DFT results

TiMoSiGe (P3m1, No. 156), SL with (m, n) = (1, 1) by PET-OMAD-S (machine-learned potential) -> average volume per atom 15.2 A^3/atom
Mn$_2$Al$_2$SiGe (P4/nmm, No. 129), SL with (m, n) = (2, 2) by PBEsol -> computed band gap 0.00 eV
WTeO$_6$ (R32, No. 155), SL with (m, n) = (2, 2) by SevenNet-0 (machine-learned potential) -> average volume per atom 12.8 A^3/atom
K$_2$Cu$_2$MnCdS$_4$ (P$\bar{4}$m2, No. 115), SL with (m, n) = (2, 2) by optB86b-vdW+U -> magnetic moment per atom 0.50 μ_B/atom
MgZnSi$_2$S$_6$ (P1, No. 1), SL with (m, n) = (2, 2) by PBEsol -> ΔE$_f$ -0.79 eV atom⁻¹
MnFe$_3$Pt$_2$Ni$_2$ (Amm2, No. 38) by PBEsol -> magnetic moment per atom 1.70 μ_B/atom
MoSSe, ultrathin sheet by PBE+D3(BJ) (remark: doubtful) -> E$_{vac}$ − E$_{CBM}$ 3.58 eV
InGaSe2, sheet, two layers, turned 180°, Se over Se by r2SCAN+rVV10 (remark: doubtful) -> E$_{vac}$ − E$_{VBM}$ 6.18 eV
PtNiSi$_2$ (Pmn2$_1$, No. 31) by PET-OMat-S (machine-learned potential) -> ΔE$_f$ -0.55 eV atom⁻¹
In$_3$GaTe$_2$S$_2$ (P3m1, No. 156) by SCAN -> hole effective mass (harmonic mean over directions) 0.343 mₑ
SnPbSi$_4$Ge$_6$ (Pmm2, No. 25), SL with (m, n) = (2, 2) by PET-MAD-S 1.6 (machine-learned potential) -> average volume per atom 23.9 A^3/atom
ordered Sn$_{0.25}$Ge$_{0.75}$Te (Cm, No. 8) by PBEsol (remark: doubtful: the gap is so narrow that the bands may be inverted) -> hole effective mass (harmonic mean over directions) 0.066 mₑ
Sn2Ge2S3Se4Te (P3m1), 4 + 4 superlattice by r2SCAN+D3(BJ) -> average volume per atom 23.9 A^3/atom
TaMo$_2$ (Fmmm, No. 69) by LAK (remark: doubtful: it includes the strain energy of another functional's geometry) -> ΔE$_f$ -0.06 eV atom⁻¹
ThAg$_2$ (P6/mmm, No. 191) by PBEsol -> ΔE$_f$ -0.18 eV atom⁻¹
Cu$_2$InGaO$_4$ (P$\bar{6}$m2, No. 187), SL with (m, n) = (2, 2) by LDA (remark: doubtful) -> hole effective mass (harmonic mean over directions) 1.705 mₑ
Tl$_2$AlGaSe$_2$Te$_2$ (R3m, No. 160), SL with (m, n) = (2, 2) by LDA -> average volume per atom 29.2 A^3/atom
Al2AsP (P4/mmm), 1 + 1 superlattice by LDA -> electronic density of states near the Fermi level (within about 0.4 eV) 0.326 states/eV per atom
RuPd (R$\bar{3}$m, No. 166), SL with (m, n) = (2, 2) by PBE -> out-of-plane (c-axis) ρλ product 12.73 10⁻¹⁶ Ω m²
NbS$_2$, ultrathin sheet by r2SCAN (remark: doubtful: it includes the strain energy of another functional's geometry) -> ΔE$_f$ -1.21 eV atom⁻¹
TaWN$_2$ (P3m1, No. 156) by SCAN -> computed band gap 0.00 eV
Pb2Sn2S2TeSe (Pmm2), 1 + 1 superlattice by SCAN (remark: doubtful: it includes the strain energy of another functional's geometry) -> ΔE$_f$ -0.40 eV atom⁻¹
PbSe, ultrathin sheet, bilayer, parallel stacking, Pb over Se by r2SCAN (remark: doubtful) -> E$_{vac}$ − E$_{VBM}$ 6.54 eV
WGeSi (Cmcm) by PET-OMat-S (machine-learned potential) -> ΔE$_f$ -0.10 eV atom⁻¹
ThNBr (P4/nmm) by r2SCAN -> elastic constant C$_{44}$ 23.80 GPa, Poisson's ratio ν$_H$ in the Hill approximation 0.188, longitudinal acoustic velocity (polycrystalline average) 3.036 km/s, transverse sound velocity v$_t$ of the polycrystalline aggregate 1.882 km/s, Θ$_D$ (elastic) 218.9 K
Zr$_2$TaTiSi$_4$ (Pm, No. 6), SL with (m, n) = (1, 1) by vdW-DF-cx -> electronic density of states near the Fermi level (within about 0.4 eV) 0.405 states/eV per atom
In$_2$Al$_2$PNSb$_2$ (P3m1, No. 156), SL with (m, n) = (1, 1) by PBEsol -> computed band gap 0.00 eV
HfZrCN (P3m1, No. 156), SL with (m, n) = (1, 1) by PBE -> ρ$_{calc}$ 9.883 g/cm³, mean NN distance 2.305 Å, cell length a 3.219 Å, lattice parameter c 5.539 Å, average distance d$_{avg}$ from N to the 6 nearest atoms 2.332 Å, average distance d$_{avg}$ from C to the 6 nearest atoms 2.303 Å
WSe$_2$, ultrathin sheet, 2L, θ = 180°, Se-over-hollow registry by r2SCAN -> E$_{vac}$ − E$_{CBM}$ 3.64 eV
Hf2GeSiO8 (I-4) by PBEsol (remark: doubtful) -> hole effective mass (harmonic mean over directions) 1.450 mₑ
NiPdAgSn (P4/mmm, No. 123), SL with (m, n) = (2, 2) by SevenNet-l3i5 (machine-learned potential) (remark: doubtful: it relaxed to a cell whose proportions differ from the given one's by over 8%) -> ΔE$_f$ -0.24 eV atom⁻¹
Pt$_2$NiPdGe$_4$ (Pm, No. 6), SL with (m, n) = (1, 1) by PET-OMat-S (machine-learned potential) -> ΔE$_f$ -0.41 eV atom⁻¹